Computed values

hybrid DFT (HSE06) predicts that Pt2CoAl [P4/mmm, No. 123] (remark: without LO-TO splitting) has a top zone-centre optical mode of 252 1/cm.
optB88-vdW predicts that Rb4SnPbAs4 [I222] has a computed VBM–CBM gap of 0.41 eV.